First-principles data

Crystal, System, Functional, Minimum Zn–Ru separation [Å], Bader-analysis charge state of the zinc solute (negative = electrons gained) [e], "Δδn (normal expansion, relative to clean GB) [Å]"
Zn at the (10-13)[1-210] symmetric tilt grain boundary in hcp Ru, "substituting for Ru, 1.5 solute atoms per nm²", r2SCAN meta-GGA, 2.52, 0.28, 0.00